Computed values

When Sc2FePd (space group P4/mmm) is calculated with MACE-MPA-0 (machine-learned potential), the lowest Γ-point phonon frequency excluding acoustic modes (imaginary reported as negative) is 117.5 1/cm. We ran rVV10 on rhombohedral GeSbSe3 (space group #148) (remark: without LO-TO splitting) and found that its ω_max(Γ) is 294 1/cm. When orthorhombic ZnCdCa2Te2Se2 (space group #25) is calculated with r2SCAN, the low-frequency dielectric constant is 8.7. When MgHg5Se4Te2 (space group P31m) is calculated with PET-OMat-S+D3(BJ) (machine-learned potential), the Hill-averaged shear modulus GH is 11.58 GPa, the Young's modulus (Voigt–Reuss–Hill average) is 31.95 GPa, the second-order elastic constant C11 is 60.09 GPa, the second-order elastic constant C12 is 40.27 GPa, the second-order elastic constant C13 is 29.87 GPa and the second-order elastic constant C33 is 76.18 GPa.